Calculated properties

When the band of the symmetric Hf-O stretch of OH bonded to two Hf (mixed with the bend of OH bonded to two Hf; Hf-O stretch of OH bonded to two Hf; 2 modes per cell) at the reacting site after the step O-H* + HfCl4 → O-HfCl3* + HCl on hydroxyl-terminated monoclinic HfO2(-111) with 2.3 terminal and 2.3 bridged OH per nm² (1.3 nm² surface cell) is calculated with rev-vdW-DF2 (remark: not checked against measurements; the product may have lower forms; less sure, as it couples to atoms that were held), the out-of-plane IR intensity per cell is 20 km/mol. We ran r2SCAN+rVV10 on a gain peak (mostly the wag of CH2 bonded to C and Mo) in the infrared difference spectrum (after less before, reacting groups only, field normal to the surface, 20 cm-1 line width) of the step O-MoCl4* + AlEt3 → O-MoEtCl3* + AlEt2Cl (earlier: MoCl5 binds at O-H and loses Cl as HCl) on SiO2(101) (α-cristobalite, 4.9 single silanols/nm²) (1.6 nm² surface cell) (remark: not checked against measurements; the product may have lower forms) and found that its height-matched single-line IR intensity gained per simulation cell is 1.3 km/mol.